Task: estimate the DFT-r2SCAN result for Ni2Zn3Si (Fd-3m).
Answer: ε2^inter(0.5 eV) 42, ε2^inter(0.75 eV) 9.4, ε2^inter(1 eV) 10, ε2^inter(1.25 eV) 23, ε2^inter(1.5 eV) 31 and ε2^inter(2 eV) 28